Computed values

Ba3Tc2O8 (barium technetium oxide) (No. 166), (11-20) facet by DFT-r2SCAN => specific surface energy 0.61 J/m²
Cd2ZnTe2Se (Imm2) by DD-r2SCANH with spin-orbit coupling => excess of the smallest direct bandgap over the fundamental bandgap at the DD-r2SCANH level 0.00 eV